First-principles data

MS0 predicts that Pt$_{Nb}$ (12-fold site) in Nb$_{5}$Se$_{4}$ in I4/m (Pt doping level: 10%) has a near-Fermi-level density of states (DOS, window half-width ≈ 0.4 eV) of 0.489 states/eV per atom. GGA-PBEsol gives ScNbO$_{4}$ in Cmmm an atomic volume of 11.8 A^3/atom. GGA-PBEsol gives the (010) surface of NbCuSn in Pnma (3.9 Å film) a near-Fermi-level density of states (DOS, window half-width ≈ 0.2 eV) of 0.672 states/eV per atom. optB88-vdW predicts that Ir substituting for Nb (6-fold site) in Nb3Si2 in P4/mbm (16.7% Ir) (remark: doubtful: the average over energy may be far from the value at the Fermi level itself, and can even change the other way) has a near-Fermi-level density of states (DOS, window half-width ≈ 0.4 eV) of 0.641 states/eV per atom. r2SCAN meta-GGA gives the V$_{2}$Ni$_{13}$(001) surface in P$\bar{1}$ (12.3-Å-thick slab) a work function of 4.64 eV. DFT-LDA gives V$_{S}^{0}$ in a sheet of WSTe (36-atom supercell) an electron affinity of 4.27 eV. OFR2 gives FePdNi$_{4}$ in C2/m a net spin moment of 0.97 μ_B/atom. GGA-PBEsol predicts that Sn$_{Ga}$ (16-fold site) in Y$_{7}$Ga$_{3}$N$_{2}$ in P2/m (1 in every 6 substituted) has a ΔE$_{sub}$ of -0.78 eV. PBEsol+SOC gives Y$_{Ti}$ in ilmenite NiTiO$_{3}$ in R$\bar{3}$ (1 in every 8 substituted) (remark: not the ground state) a total magnetic moment per cell of 14.99 Bohr magnetons, a max. atomic spin moment m$_{s}$ of 1.486 Bohr magnetons and a maximum absolute m$_{orb}$ over all atomic sites of 0.144 Bohr magnetons. r2SCAN meta-GGA predicts that the U$_{2}$CrN$_{3}$(010) surface in Immm (3.7-Å-thick slab) has a net spin moment of 1.17 μ_B/atom. N12-SX gives a two-dimensional crystal of ordered Hf$_{0.75}$Zr$_{0.25}$S$_{2}$ in R$\bar{3}$m (thickness 1 layer) a calculated band gap of 2.15 eV. PBE0 gives Ca$_{5}$MgTe$_{5}$S in Cm (remark: doubtful: it includes the strain energy of another functional's geometry) a mixing enthalpy with respect to C2/m Ca$_{5}$MgS$_{6}$ and C2/m Ca$_{5}$MgTe$_{6}$ of 31.80 meV/atom. PBEsol+SOC gives the FePt$_{3}$Ni$_{4}$(010) surface in Immm (3.7-Å-thick slab) (remark: doubtful: it includes the strain energy of another functional's geometry) a specific surface energy of 2.44 J/m^2. HISS predicts that V$_{Si}^{0}$ (site 5 of 7) in Ti$_{3}$WGeSi$_{7}$ in P2 (36-atom supercell) has a near-Fermi-level density of states (DOS, window half-width ≈ 0.4 eV) of 0.267 states/eV per atom. HSE06 hybrid DFT predicts that Ni$_{2}$AgSb$_{4}$ in C2/m (remark: doubtful: it relaxed to a cell whose proportions differ from the given one's by over 8%) has a near-Fermi-level density of states (DOS, window half-width ≈ 0.4 eV) of 0.280 states/eV per atom. WC predicts that the RhNi$_{4}$Cu$_{4}$(110) surface in I4/mmm (10.7-Å-thick slab) has a work function of 4.77 eV. HSE06 hybrid DFT gives V$_{Ga}^{0}$ (site 4 of 4) in InGa$_{4}$Al$_{3}$N$_{8}$ in Pm (64-atom supercell, elemental reference states) a formation energy of 7.87 eV. DFT-LDA predicts that V$_{Ca}^{0}$ in CaAu in Cmcm (in the gold-rich limit, using a cell of 24 atoms) (remark: doubtful: it includes the strain energy of another functional's geometry) has a formation energy of 2.03 eV. PBEsol+DMFT predicts that MnPdP in P4/nmm has a largest screened d-shell local moment in the paramagnetic phase of 1.717 Bohr magnetons and a largest unscreened (instantaneous) d-shell local moment of 2.467 Bohr magnetons. HSE06 hybrid DFT gives Sb substituting for Ge (site 2 of 7) in Ge7SSe3Te3 in Cm (1 in 28) a ΔE$_{sub}$ of 0.92 eV. SG4 gives the Ba$_{2}$PtSi(010) surface in Amm2 (7.5-Å-thick slab) (remark: doubtful: it includes the strain energy of another functional's geometry) a specific surface energy of 0.76 J/m^2. GGA-PBEsol gives Cu substituting for Mn (site 1 of 4) in Mn in I-43m (1 in 29) (remark: doubtful) a near-Fermi-level density of states (DOS, window half-width ≈ 0.4 eV) of 1.183 states/eV per atom, a total magnetic moment per cell of 5.653 Bohr magnetons and a max. atomic spin moment m$_{s}$ of 1.947 Bohr magnetons. GGA-PBEsol gives V$_{2}$CrCo in P4/mmm a near-Fermi-level density of states (DOS, window half-width ≈ 0.4 eV) of 1.014 states/eV per atom, a spin polarisation of the electronic states near the Fermi level of 16.40 % and a max. atomic spin moment m$_{s}$ of 0.750 Bohr magnetons. r2SCAN meta-GGA gives Sn$_{3}$Cl$_{8}$ in P2$_{1}$/c (remark: doubtful: it includes the strain energy of another functional's geometry) a heat of formation of -1.11 eV/atom. vdW-DF-cx predicts that the (0001) surface of Ba3Sr3Ca in P63/m (10.3 Å film) has a near-Fermi-level density of states (DOS, window half-width ≈ 0.2 eV) of 1.042 states/eV per atom. GGA-PBEsol gives the TbTlSe$_{2}$(11$\bar{2}$0) surface in R$\bar{3}$m (6.2-Å-thick slab) a specific surface energy of 0.71 J/m^2. HSE12 predicts that As$_{Sb}^{0}$ (site 2 of 5) in Ga$_{5}$Al$_{2}$As$_{2}$Sb$_{5}$ in P1 (28-atom supercell) has a calculated largest energy gap near the Fermi level of 1.031 eV and a calculated electronic gap between occupied and empty levels of 1.031 eV. r2SCAN meta-GGA predicts that the Ag$_{3}$Al(100) surface in C2/m (6.0-Å-thick slab) has a calculated band gap of 0.00 eV. optB88-vdW predicts that Y5Ga4 in C2/m has a near-Fermi-level density of states (DOS, window half-width ≈ 0.4 eV) of 0.834 states/eV per atom. SCAN gives Ge substituting for O (site 3 of 3) in CaV2O6 in C2/m (1 in 18) (remark: doubtful: it includes the strain energy of another functional's geometry) a ΔE$_{sub}$ of 4.92 eV. r2SCAN meta-GGA gives Ca$_{2}$Zn$_{4}$AlSn$_{3}$ in C222 a K$_{0}$ of 60 GPa. r2SCAN meta-GGA predicts that a (110) thin film of Sc$_{4}$Ru$_{3}$Si (thickness ≈ 9 Å, indices referred to the ordered cell) has a work function of 4.20 eV.